Compound  Symmetry  Theory  Result
monoclinic cesium fluorosulfate  P21/c  r²SCAN  Cs phonon band center 58 cm-1; S phonon band center 664 cm-1; O phonon band center 488 cm-1; F phonon band center 304 cm-1
hexagonal Ba3Ta6Si4O26  P-62m  r²SCAN  Ba phonon band center 93 cm-1; Ta phonon band center 182 cm-1; Si phonon band center 609 cm-1; O phonon band center 464 cm-1
CsRe(H3PO4)(HPO4)2  P-1  r²SCAN  Cs phonon band center 48 cm-1; Re phonon band center 188 cm-1; H phonon band center 1591 cm-1; P phonon band center 628 cm-1; O phonon band center 509 cm-1
stannite-type copper cadmium tin sulfide  -  r²SCAN  average phonon frequency ⟨ω⟩ 186 cm-1; equivalent Debye temperature for the first phonon frequency moment 356 K; largest gap in the vibrational density of states (VDOS) 78 cm-1; zero-point energy correction 34.5 meV per atom; cv at 298 K 0.377 J g⁻¹ K⁻¹
trigonal NaMn(SCN)3·3H2O  P-3  r2SCAN+rVV10  S phonon band center 241 cm-1
ThPo2Br2  C2/m  r2SCAN+rVV10  Th phonon band center 92 cm-1; Po phonon band center 71 cm-1; Br phonon band center 105 cm-1
monoclinic neodymium diselenide  P21/c  r2SCAN+rVV10  average phonon frequency ⟨ω⟩ 128 cm-1; equivalent Debye temperature for the first phonon frequency moment 246 K; largest gap in the vibrational density of states (VDOS) 0 cm-1; zero-point energy correction 23.8 meV per atom; cv at 298 K 0.239 J g⁻¹ K⁻¹
Ag2NiRhF8  P2/m  r2SCAN+U  Ag phonon band center 109 cm-1; Ni phonon band center 225 cm-1; Rh phonon band center 253 cm-1; F phonon band center 286 cm-1